Computed values

Calculations on Be on In's site next to Zn on In's site in zinc-blende InP (F-43m) with HSE06 (remark: the host may rearrange around Be_In–Zn_In(0)) yield a total magnetisation (charge state 0) of 0 Bohr magnetons.
Calculations on a (110)-oriented VCaO3 surface (P-1) (top layer O, then O and Ca) with r2SCAN+U yield an azimuthally averaged tensile surface stress of 1.5 N/m.
With r²SCAN, we obtain for a (001)-oriented IrSbS surface (Pca2_1) (top layer S, then Ir, from the bulk band edges) an electron affinity of 4.2 eV.
With r²SCAN, we obtain for a (110)-oriented CdCo3N surface (Pm-3m) (top layer half a plane of Co, then CoCdN) a surface energy γ of 1.7 J/m2.
Calculations on a F_{Te} center in ordered ZnTe0.5Se0.5 (P3m1) with r2SCAN+rVV10 with HSE06 band edges yield a transition level (+/−) above Ev of 1.19 eV and a transition level (+/−) below Ec of 0.31 eV.
Calculations on a F_{S} center in GeSeS (P2_1/c) (in the growth that favours it most) with r2SCAN+rVV10 with HSE06 band edges yield a defect formation energy with EF halfway between the VBM and CBM of 1.22 eV.
Calculations on a v_{Ti} center in TiSrN2 (P4/nmm) with HSE06 yield a transition level (3−/4−) above Ev of 1.95 eV and a transition level (3−/4−) below Ec of 0.00 eV.
Calculations on a (110)-oriented wurtz-stannite MgCu2SiSe4 surface (top layer MgSe, then CuSe, from the bulk band edges) with r²SCAN yield an electron affinity of 3.6 eV.
With HSE06, we obtain for a H_{i} center in Ni3Ta2S8 (Pbam) (remark: further charges may be stable) a donor level (+/0) above Ev of 0.78 eV and a donor level (+/0) below Ec of 0.31 eV.
With r²SCAN, we obtain for a (0001)-oriented Mn3La11C18 surface (R-3) (top layer La, then La9Mn3C18, from the bulk band edges) an electron affinity of 2.6 eV.
Calculations on a N_{Se} center in ordered MgSe0.2S0.8 (I4/mmm) with r2SCAN with HSE06 band edges (remark: further charges may be stable) yield an acceptor level (0/−) above Ev of 0.66 eV and an acceptor level (0/−) below Ec of 2.85 eV.
Calculations on the (001) surface of SrP7 (P21/c) (ending in P over Sr, from the bulk band edges) with HSE06 yield a VBM depth below vacuum of 4.8 eV.